First-principles data

β-Si3N4(0001), bare and reconstructed, one impact of a neutral 25 eV H atom, θ = 0°, aim point 0.1 Å from the topmost Si, impact parameter 0.10 Å to an Si 0.6 Å below the top and 1.66 Å to an N at the top, T = 0 K
functional: r²SCAN molecular dynamics
remark: the pseudopotentials make the closest collision's repulsion too low; one trajectory, not a mean
maximum depth d_max of H below the topmost host atom (negative above it): -0.05 Å
closest-approach distance r_min of the projectile to any nitrogen atom: 1.68 Å
closest-approach distance r_min of the projectile to any silicon atom: 0.69 Å
maximum Si recoil energy in the slab: 2.73 eV
maximum N recoil energy in the slab: 0.68 eV